crystal & symmetry & method & remark & volume [Å³/atom] \\
\hline
ZnSb$_{2}$S & R3m & rVV10 & doubtful: it relaxed to a cell whose proportions differ from the given one's by over 8% & 28.6 \\